{"formula": "orthorhombic NbTi2CN2", "sg": "No. 38", "xc": "r2SCAN+rVV10", "N(E) within ~0.4 eV of EF [states/eV per atom]": 0.367}